| compound | symmetry | method | energy of mixing from HgSe and HgS in the F-43m structure [meV/atom] |
|---|---|---|---|
| cubic Hg4Se3S | P-43m | DFT (LDA) | 3.535 |